DFT results

According to rev-vdW-DF2, the reaction BHOH* → BOH* + H* on Mo(111) has a B-H distance in the transition state (breaking bond) of 1.73 Å, a magnitude of the transition state's imaginary frequency (rigid slab) of 422 cm-1, a net Bader charge on the adsorbate in the transition state of -0.89 e and a zero-point correction to the forward barrier of -0.08 eV.